{"formula": "the gas-phase dissociative ionization e⁻ + CrO2Cl2 → CrO2Cl⁺ + Cl + 2 e⁻", "xc": "B2GP-PLYP-D3(BJ)//ωB97X-D3(BJ)", "remark": "not checked against measurements", "thermochemical threshold energy at 0 K [eV]": 13.42}